DFT results

At the r²SCAN level, In₃Pd₂NiY₃ (P6̄2m, no. 189) shows a states at the Fermi level per eV per atom of its element (Y 4d) of 1.13, a states at the Fermi level per eV per atom of its element (Ni 3d) of 0.75, a states at the Fermi level per eV per atom of its element (Pd 4d) of 0.17, a states at the Fermi level per eV per atom of its element (In 5s) of 0.030 and a states at the Fermi level per eV per atom of its element (In 5p) of 0.84.

According to r²SCAN, Ni₂ScY₂ (C2/m, no. 12) has a states at the Fermi level per eV per atom of its element (Y 4d) of 0.82, a states at the Fermi level per eV per atom of its element (Sc 3d) of 0.76 and a states at the Fermi level per eV per atom of its element (Ni 3d) of 0.27.

According to r²SCAN, RuBi₂O₆ (P4₂/mnm, no. 136) has a states at the Fermi level per eV per atom of its element (Bi 6s) of 0.14, a states at the Fermi level per eV per atom of its element (Bi 6p) of 0.034, a states at the Fermi level per eV per atom of its element (Ru 4d) of 0.45 and a states at the Fermi level per eV per atom of its element (O 2p) of 0.17.

At the r²SCAN level, Mn₄NbP₂ (P4₂/mnm, no. 136) shows a states at the Fermi level per eV per atom of its element (Nb 4d) of 0.84, a states at the Fermi level per eV per atom of its element (Mn 3d) of 0.67 and a states at the Fermi level per eV per atom of its element (P 3p) of 0.055.

At the r²SCAN level, Ce₂Si₇ (Cmmm, no. 65) shows a states at the Fermi level per eV per atom of its element (Ce 5d) of 0.39, a states at the Fermi level per eV per atom of its element (Ce 4f) of 1.82 and a states at the Fermi level per eV per atom of its element (Si 3p) of 0.25.

At the r²SCAN level, Au₁₂Ag₆Pd (R3̄, no. 148) shows a states at the Fermi level per eV per atom of its element (Pd 4d) of 0.31, a states at the Fermi level per eV per atom of its element (Ag 4d) of 0.045 and a states at the Fermi level per eV per atom of its element (Au 5d) of 0.087.

According to r²SCAN, Al₃CuSc₄ (P4/mmm, no. 123) has a states at the Fermi level per eV per atom of its element (Sc 3d) of 0.84, a states at the Fermi level per eV per atom of its element (Cu 3d) of 0.19 and a states at the Fermi level per eV per atom of its element (Al 3p) of 0.21.

According to r2SCAN+rVV10, Mg₂Sr₃Sb₄ (C2/m, no. 12) has a states at the Fermi level per eV per atom of its element (Sr 4d) of 0.089, a states at the Fermi level per eV per atom of its element (Sb 5s) of 0.011 and a states at the Fermi level per eV per atom of its element (Sb 5p) of 0.15.

At the r²SCAN level, IrRu₄Y₂B₄ (Fmmm, no. 69) shows a states at the Fermi level per eV per atom of its element (Y 4d) of 0.36, a states at the Fermi level per eV per atom of its element (Ru 4d) of 0.84, a states at the Fermi level per eV per atom of its element (Ir 5d) of 0.48 and a states at the Fermi level per eV per atom of its element (B 2p) of 0.22.

According to r²SCAN, Pd₄Ba₄Si₃ (C2/c, no. 15) has a states at the Fermi level per eV per atom of its element (Ba 5d) of 0.35, a states at the Fermi level per eV per atom of its element (Pd 4d) of 0.18 and a states at the Fermi level per eV per atom of its element (Si 3p) of 0.46.

At the r²SCAN level, Co₄Zr₅ (C2/m, no. 12) shows a states at the Fermi level per eV per atom of its element (Zr 4d) of 0.97 and a states at the Fermi level per eV per atom of its element (Co 3d) of 0.78.

At the r2SCAN+rVV10 level, Bi3OTe3 (P63/m) shows a states at the Fermi level per eV per atom of its element (Bi 6s) of 0.004, a states at the Fermi level per eV per atom of its element (Bi 6p) of 0.28, a states at the Fermi level per eV per atom of its element (O 2p) of 0.041, a states at the Fermi level per eV per atom of its element (Te 5s) of 0.023 and a states at the Fermi level per eV per atom of its element (Te 5p) of 0.056.

At the r²SCAN level, Zn₄RhMg (Pmma, no. 51) shows a states at the Fermi level per eV per atom of its element (Rh 4d) of 0.39 and a states at the Fermi level per eV per atom of its element (Zn 3d) of 0.007.

According to r²SCAN, YAl3 (P63/mmc) has a states at the Fermi level per eV per atom of its element (Y 4d) of 0.34 and a states at the Fermi level per eV per atom of its element (Al 3p) of 0.16.

At the r²SCAN level, Ir₅Fe₂Mn (Pbam, no. 55) shows a states at the Fermi level per eV per atom of its element (Mn 3d) of 0.32, a states at the Fermi level per eV per atom of its element (Fe 3d) of 0.54 and a states at the Fermi level per eV per atom of its element (Ir 5d) of 0.63.

According to r²SCAN, Ir₂ZrHfCa (I4̄m2, no. 119) has a states at the Fermi level per eV per atom of its element (Ca 3d) of 0.37, a states at the Fermi level per eV per atom of its element (Hf 5d) of 0.91, a states at the Fermi level per eV per atom of its element (Zr 4d) of 1.00 and a states at the Fermi level per eV per atom of its element (Ir 5d) of 0.21.

At the r²SCAN level, RhMn₄Hf₅ (P4/mmm, no. 123) shows a states at the Fermi level per eV per atom of its element (Hf 5d) of 0.52, a states at the Fermi level per eV per atom of its element (Mn 3d) of 0.78 and a states at the Fermi level per eV per atom of its element (Rh 4d) of 0.34.

At the r²SCAN level, Pb₄Ni₃La₄ (R3, no. 146) shows a states at the Fermi level per eV per atom of its element (La 5d) of 0.82, a states at the Fermi level per eV per atom of its element (La 4f) of 0.088, a states at the Fermi level per eV per atom of its element (Ni 3d) of 0.55, a states at the Fermi level per eV per atom of its element (Pb 6s) of 0.045 and a states at the Fermi level per eV per atom of its element (Pb 6p) of 0.33.

According to r²SCAN, Sc4Zr (I4/m) has a states at the Fermi level per eV per atom of its element (Sc 3d) of 0.93 and a states at the Fermi level per eV per atom of its element (Zr 4d) of 1.12.

At the r²SCAN level, Bi₂VHf₄ (I4/mcm, no. 140) shows a states at the Fermi level per eV per atom of its element (Hf 5d) of 1.00, a states at the Fermi level per eV per atom of its element (V 3d) of 0.37, a states at the Fermi level per eV per atom of its element (Bi 6s) of 0.005 and a states at the Fermi level per eV per atom of its element (Bi 6p) of 0.16.

At the r2SCAN+rVV10 level, GaAg₂BaTe₄ (I4̄2m, no. 121) shows a states at the Fermi level per eV per atom of its element (Ag 4d) of 0.25, a states at the Fermi level per eV per atom of its element (Ba 5d) of 0.10, a states at the Fermi level per eV per atom of its element (Ga 4s) of 0.004, a states at the Fermi level per eV per atom of its element (Ga 4p) of 0.075, a states at the Fermi level per eV per atom of its element (Te 5s) of 0.013 and a states at the Fermi level per eV per atom of its element (Te 5p) of 0.62.

According to r²SCAN, ScAuGa (P-62m) has a states at the Fermi level per eV per atom of its element (Sc 3d) of 0.35, a states at the Fermi level per eV per atom of its element (Au 5d) of 0.047, a states at the Fermi level per eV per atom of its element (Ga 4s) of 0.022 and a states at the Fermi level per eV per atom of its element (Ga 4p) of 0.14.

At the r²SCAN level, Co7Ga3 (C2/m) shows a states at the Fermi level per eV per atom of its element (Co 3d) of 0.55, a states at the Fermi level per eV per atom of its element (Ga 4s) of 0.034 and a states at the Fermi level per eV per atom of its element (Ga 4p) of 0.18.

According to r2SCAN+rVV10, MnCoNiS₃ (P2₁/m, no. 11) has a states at the Fermi level per eV per atom of its element (Ni 3d) of 0.47, a states at the Fermi level per eV per atom of its element (Co 3d) of 0.47, a states at the Fermi level per eV per atom of its element (Mn 3d) of 0.11 and a states at the Fermi level per eV per atom of its element (S 3p) of 0.18.